Simulation summary

Q: What does r2SCAN+rVV10 give for the band of the symmetric Ge-H stretch of GeH3 bonded to Si (mixed with the symmetric Ge-H stretch of GeH3 bonded to Ge; one mode per cell) at the reacting site after the step Ge2H6(g) → GeH3* + GeH3* (at two bonded surface atoms (bare Si and bare Ge)) on otherwise H-covered Si(110) (1.3 nm² cell) (remark: not checked against measurements; the product may have lower forms)?
A: The infrared intensity (per cell, field normal to the surface) is 5.0 km/mol.

Task: estimate the PBEsol result for the band of the bend of OH bonded to Si (mixed with the Si-O stretch of OH bonded to Si; the lower in wavenumber of 2 such; one mode per cell) at the reacting site before the step O-HfCl3* + tBuOH → O-HfCl2(OtBu)* + HCl (earlier: HfCl4 binds at O-H and loses Cl as HCl) on α-cristobalite SiO2(101) surface with 4.9 single silanol groups per nm² (lateral cell size 1.6 nm²) (remark: not checked against measurements; rough, from few k-points).
Answer: infrared intensity (per cell, summed over both in-plane directions) 11 km/mol